formula, symmetry, theory, E_form [eV per atom]
Li4Mg4Zn4Ta7VN20, P1, HSE06, -0.92